DFT results

MACE-MPA-0 (machine-learned potential) run on TiZr₂Ta₅Si₄ (Cmm2) finished: lowest zone-center optical phonon frequency (negative if imaginary) = 71.97 cm^-1
PBEsol run on SrZrNi₄P₄ (C2/m) finished: lowest zone-center optical phonon frequency (negative if imaginary) = 105.0 cm^-1
r2SCAN run on SiGe (P6₃mc) finished: lowest zone-center optical phonon frequency (negative if imaginary) = 56.07 cm^-1
PBE run on GeSi₇ (P4̄3m), -2.4% biaxial strain in the (001) plane finished: lowest zone-center optical phonon frequency (negative if imaginary) = 109.6 cm^-1